First-principles data

Q: What does SevenNet-l3i5 (machine-learned potential) give for ScAgLi2 (Fm-3m) (on the lattice of ScAgZn2)?
A: The bulk modulus is 48 GPa.